1. cubic BN, Mg on the B site, charge +1, spin 1, about C3v symmetry, nucleus: B with 4 N at 1.51 to 1.58 Å, 1.51 Å from the atom with the most spin, mean of 3 alike: HSE (remark: probably depends on the cell's size; in a test radical the isotropic part was over 25% off the all-electron value) isotropic ¹¹B hyperfine coupling a -6.93 MHz, axial ¹¹B hyperfine coupling b (A∥ = a + 2b) 0.52 MHz